First-principles data

HSE06 run on Li4CdP2 (space group R-3m) finished: calculated minimum direct energy gap = 2.13 eV
r2SCAN+rVV10, averaged at 300 K run on Ga5Sn2As7I2 (space group Imm2) finished: direction-averaged hole mass = 0.56 m_0
r2SCAN run on CaRh2Si2 (space group I4/mmm) finished: spectrally averaged (700–1350 nm) volume-normalised absorption of a small nanosphere in water = 5.8 μm² per μm³, spectrally averaged (400–700 nm) volume-normalised absorption of a small nanosphere in water = 21.1 μm² per μm³
r2SCAN+rVV10 run on La2Hg2I (space group P63/mmc) finished: formation energy from the elements = -0.86 eV per atom
r2SCAN run on CaTi2Al20 (space group Fd-3m) finished: mass per unit volume = 2.88 g/cc, ΔE vs. competing phases = -5 meV per atom, cohesive energy = 3.83 eV per atom, Fermi-level density of states = 0.30 per eV per atom
PBEsol with the coupling to phonons run on TcCoAlSi (space group F-43m) finished: Sommerfeld constant γ = 5.20 mJ/(mol K²)
r2SCAN run on CaCdF4 (space group R-3m) finished: magnetic moment per atom = 0.00 μ_B/atom
r2SCAN run on VMnCo3Al (space group P3m1) finished: average volume per atom = 11.7 Å^3/atom
DD-r2SCANH with spin-orbit coupling run on double perovskite Ba2InNbO6 finished: DD-r²SCANH direct–fundamental gap difference E_g,dir − E_g = 0.06 eV
r2SCAN+rVV10 run on CsNaPdP2 (space group C2/m) finished: static k value = 9.4
r2SCAN+U run on CdNiO2 (space group R-3m) finished: magnetic moment per atom = 0.00 μ_B/atom
r2SCAN run on ScSe2S (space group Cmcm) finished: flat-surface solar absorptance = 36 %, plasmonic FOM (−Re ε/Im ε) at 633 nm = 2.11, R(633 nm) = 70 %, visible light transmittance of a film 10 nm thick = 60 %
r2SCAN run on beta-PbO finished: mass per unit volume = 9.03 g/cc, ΔE vs. competing phases = 9 meV per atom; vs experimental value: density 9.6 g/cm³ (β, orthorhombic (massicot))
HSE06 run on wurtzite-derived Mg2SbN3 finished: calculated minimum direct energy gap = 2.77 eV, mass per unit volume = 4.38 g/cc, ΔE vs. competing phases = 43 meV per atom
Boltzmann equation in PET-MAD, on a structure that the potential relaxed and DFT didn't run on BiAsO4 (space group I41/amd), temperature: 300 finished: κ_C/(κ_P + κ_C) at room temperature (phonon BTE, ML potential) = 10 %, 4ph share of the total scattering rate of heat-carrying phonons at room temperature (phonon BTE with an ML potential) = 12 %, Λ at κ_cum/κ_L = 0.5 (MLP-based phonon BTE, 300 K) = 9.3 nm
PBEsol run on LaCoGe3 (space group I4mm) finished: electrical resistivity at 300 K = 25.8 μΩ cm
HSE06 run on KY(TeO3)2 (space group Pnma) finished: calculated energy gap = 4.24 eV
r2SCAN run on 6H-PbI2 (space group P3m1) finished: electronic dielectric permittivity ε_el (r2SCAN meta-GGA) = 5.62; vs experimental value: PbI2 (P-3m1): electronic permittivity 5.9 (along c, infrared reflectivity)
HSE06 run on KAlTe2 (space group I4/mcm) finished: calculated minimum direct energy gap = 2.57 eV
r2SCAN+D4 run on P2S3 (space group C2) finished: frequency of the lowest-lying optic mode at the zone centre = 58 cm⁻¹, ω_max(Γ) with LO–TO splitting = 513 cm⁻¹
r2SCAN run on YBO2Se (space group Cmc21) finished: mass per unit volume = 3.60 g/cc, ΔE vs. competing phases = -2 meV per atom, cohesive energy = 6.42 eV per atom
an independent-particle absorption spectrum (r2SCAN, shifted to r2SCAN+rVV10's gap) run on Na2Ba2Po2O (space group I4/mmm) finished: calculated blueshift of the optical absorption onset from the electronic band gap = 0.31 eV
r2SCAN run on CsPbBiS3 (space group P3m1) finished: average volume per atom = 29.7 Å^3/atom
r2SCAN run on Dy2O2Te (space group Pnma), NM calculation (remark: 4f levels left out) finished: calculated minimum direct energy gap = 2.87 eV